- freestanding (011)-oriented ZrO₂ thin film 7 cation layers thick, cut from the ferroelectric orthorhombic Pca2_1 phase, polar axis c, bare: HSE06 on r2SCAN+rVV10 geometries (remark: not checked against measurements; it may have no barrier to the lower form; only metastable; the k-mesh can miss a band edge) electron affinity of the P+ face measured from the bulk EC 0.55 eV, electron affinity from the bulk CBM at the negative polar surface 2.32 eV
- a free-standing (101) film of 8 cation layers cut from polar orthorhombic (Pca21) HfO2, polar axis c, with 2 × (OH⁻ added on the positive face and H⁺ added on the negative face) per 36 Å² cell: one-shot HSE06 on r2SCAN+rVV10 orbitals and geometries (remark: not checked against measurements; sensitive to the arrangement of H; the k-mesh can miss a band edge) electron affinity of the P+ face measured from the bulk EC -0.02 eV, electron affinity from the bulk CBM at the negative polar surface -0.02 eV
- unsupported (010) nanosheet comprising 6 cationic layers of m-Hf₀.₅Zr₀.₅O₂ (P21/c), Hf and Zr in alternate planes, with 2 × (O replaced by NH) on each face per 27 Å² cell: HSE06 on r2SCAN+rVV10 geometries (remark: not checked against measurements; sensitive to the arrangement of H; the k-mesh can miss a band edge) electron affinity from the bulk CBM, averaged over both surfaces 1.12 eV